Simulation summary

Within r²SCAN+rVV10, ferroelectric t-PbTiO3(001) (P4mm) between (001)-oriented rhodium plates with no voltage across them (17 cation planes thick, ending in TiO2, fcc Rh strained to fit the film, abrupt single-domain model, at the interface that the polarization points toward) (remark: not checked against measurements) is found to have an areal density of contacts from the film's O to the electrode's Rh of 13.3 per nm², a shortest length of contacts from the film's O to the electrode's Rh of 2.12 Å, a mean length of contacts from the film's O to the electrode's Rh of 2.12 Å, an areal density of contacts from the film's Ti to the electrode's Rh of 26.6 per nm², a shortest length of contacts from the film's Ti to the electrode's Rh of 2.71 Å and a mean length of contacts from the film's Ti to the electrode's Rh of 2.71 Å.
a shorted capacitor of tetragonal (P4mm) KNbO3 (001) between Rh(001) electrodes (17 cation planes thick, ending in NbO2, fcc Rh strained to fit the film, abrupt single-domain model, at the interface that the polarization points away from) was studied in r²SCAN+rVV10 (remark: not checked against measurements), where its areal density of contacts from the film's O to the electrode's Rh equals 12.7 per nm², its shortest length of contacts from the film's O to the electrode's Rh equals 2.07 Å, its mean length of contacts from the film's O to the electrode's Rh equals 2.07 Å, its areal density of contacts from the film's Nb to the electrode's Rh equals 25.4 per nm², its shortest length of contacts from the film's Nb to the electrode's Rh equals 2.89 Å and its mean length of contacts from the film's Nb to the electrode's Rh equals 2.89 Å.